CoPbBaGe<sub>2</sub> (I4mm) by hybrid DFT (HSE06) -> bulk elastic modulus 71 GPa
HgScCsF<sub>6</sub> (P312) by SevenNet-0 (machine-learned potential) -> bulk elastic modulus 22 GPa